First-principles data

monoclinic In₄Ga₂P₃As₃ (space group #8); PBEsol; ΔE_f: -0.22 eV/atom
orthorhombic WMoO₆ (space group #31); PBE (remark: doubtful: it includes the strain energy of another functional's geometry); ΔE_f: -1.99 eV/atom